Calculated properties

Q: What does r2SCAN+rVV10 give for (Y, W) co-doped anatase TiO2 (2 Y_Ti + 1 W_Ti in 16 f.u.) (most stable configuration found, fully relaxed cell, P1 symmetry) (remark: not checked against measurements)?
A: The maximum displacement d_max of O from its ideal site is 0.68 angstrom.

Q: What does r2SCAN+rVV10 give for Ruddlesden-Popper Sr5Ti4O13 with 4 Ba for Sr in 2 formula units (lowest arrangement found, stress-free, space group Fmm2) (remark: not checked against measurements)?
A: The maximum displacement d_max of O from its ideal site is 0.10 angstrom.